{"compound": "SrSbSe2F", "space_group": "P4/nmm", "method": "rev-vdW-DF2", "volume [Å³ per atom]": 24}
{"compound": "Ca₁₀Sb₄O₃", "space_group": "I4/mmm", "method": "r2SCAN+rVV10", "volume [Å³ per atom]": 23}
{"compound": "warwickite MgGaO(BO₃)", "method": "r2SCAN", "volume [Å³ per atom]": 9}
{"compound": "NbV2C", "space_group": "Cmmm", "method": "r2SCAN", "volume [Å³ per atom]": 13}